Computed values

LDA predicts that HgZnMn₆CN [P4mm, No. 99] (superlattice with 1/1 periodicity) has a D(E) averaged from about 0.4 eV below to about 0.4 eV above EF of 0.998 states/eV per atom, a spin polarization near the Fermi level of -11.33 % and a largest single-site spin moment (m_max) of 2.581 μ_B.